DFT results

Sr2Hg3ZnGa4 (P-4m2); PBEsol; computed E_gap: 0.00 eV
FeGaIn (Pmmm), spin polarization neglected; PBEsol; D(E) averaged from about 0.4 eV below to about 0.4 eV above E_F: 0.793 states/eV per atom; ΔE relative to the FM-initialized calculation: 0.17 meV per Fe atom
SrLiP (P6_3/mmc); WC; bulk elastic modulus: 48 GPa
GeSiO4 (I41md), -3% biaxial strain in the (001) plane; r²SCAN0; computed E_gap: 7.02 eV
Mo3IrPtAl3 (P3), P3 ordering, 58% unlike pairs; PBEsol; formation enthalpy: -0.25 eV/atom
Sc3GeN (Pm-3m), pressure: 12 GPa; LDA; atomic volume: 14.4 A^3/atom
CsRbRhCl4Br2 (I-4m2); PBEsol; c13: 10.47 GPa; c33: 15.86 GPa; c44: 8.44 GPa; maximum local spin moment: 0.523 μB; ν (Hill average): 0.301; speed of sound (longitudinal, polycrystalline): 2.294 km/s
Ga2B3N5 (Cm), biaxially strained by +1.5% in the (010) plane; GW (G0W0 from r²SCAN); computed smallest valence-to-conduction band gap at the same k-point: 5.003 eV
L12 CrPt3 (Pm-3m); HSE12s; bulk elastic modulus: 181 GPa
TiZr2Rh4Zn (R-3m); PBEsol; formation enthalpy: -0.74 eV/atom
Be2Zn5S7 (R3m); Hartree-Fock; computed E_gap: 10.48 eV
Os2Sb2TeS (P-1), [010] axis strained uniaxially by -1.2%; PBEsol; atomic volume: 20.2 A^3/atom
C6H3I2NO3 (P-1); HSE06+D3(BJ); computed E_gap: 2.67 eV
CaB2S4 (Cccm); r2SCAN; polycrystalline shear modulus in the Voigt-Reuss-Hill approximation: 34.94 GPa; E_Hill: 86.22 GPa; ν (Hill average): 0.234; speed of sound (longitudinal, polycrystalline): 6.342 km/s; polycrystalline transverse sound velocity: 3.737 km/s
MgCd3Se2Te2 (P3m1); r2SCAN; mass density: 5.076 g/cm3; average nearest-neighbor distance ⟨d_NN⟩: 2.710 Å; a-axis lattice constant: 4.475 Å; lattice parameter c: 14.61 Å; mean distance between the cadmium site and the 4 closest atoms: 2.733 Å
ScInCS (P2/m), [001] axis strained uniaxially by +1.5%; r2SCAN; D(E) averaged from about 0.2 eV below to about 0.2 eV above E_F: 0.121 states/eV per atom; ΔE vs. the undeformed cell: 1.950 meV/atom; uniaxial tensile stress (negative in compression): 2.509 GPa